[rev-vdW-DF2] CH2OH adsorbed on Ru(10-15) precovered with 2.4 Me-amd per nm², 1.69 nm² cell, Me-amd: N,N'-dimethylacetamidinate: smallest bond length between C of the adsorbate and Ru of the surface = 2.14 Å, smallest bond length between O of the adsorbate and Ru of the surface = 2.25 Å, intra-adsorbate C–H bond length = 1.10 Å, intra-adsorbate C–O bond length = 1.47 Å, intra-adsorbate O–H bond length = 0.99 Å
[rev-vdW-DF2] CHCHCHC adsorbed on RuAl(110) exposing both Al and Ru atoms: smallest bond length between C of the adsorbate and Ru of the surface = 1.95 Å, smallest bond length between C of the adsorbate and Al of the surface = 2.17 Å, r_max(C–C), adsorbate-internal bonds = 1.45 Å, longest C-H bond length in the adsorbate = 1.10 Å